First-principles data

According to SevenNet-l3i5 (machine-learned potential), a neutral vacancy on the oxygen sublattice (V$_{\mathrm{O}}$) in SrRh$_{2}$O$_{6}$ in P$\bar{3}$1m (27-atom cell, μ$_{i}$ = μ$_{i}$(pure element)) has a defect formation energy of 1.25 eV.
According to vdW-DF3-opt2, a neutral Sn vacancy (site 4 of 4) in Sn5Ge7 in P2 (24-atom cell, Sn-rich) (remark: doubtful: it includes the strain energy of another functional's geometry) has a defect formation energy of 2.13 eV.
At the LDA level, a neutral Sn vacancy in K2H6SnO6 in R-3 (60-atom cell, from the pure elements) (remark: doubtful: it includes the strain energy of another functional's geometry) shows a defect formation energy of 8.31 eV.
At the r2SCAN+SOC level, a neutral vacancy on the germanium sublattice (V$_{\mathrm{Ge}}$) (3-fold site) in Ca$_{3}$Pt$_{2}$Rh$_{2}$Ge$_{4}$ in Immm (33-atom cell, μ$_{i}$ = μ$_{i}$(pure element)) (remark: doubtful: it includes the strain energy of another functional's geometry) shows a defect formation energy of 1.88 eV.